Simulation summary

MnPtCu2 (space group I4/mmm), spins up-up-down; AM05; magnetic moment 0.3 μB/atom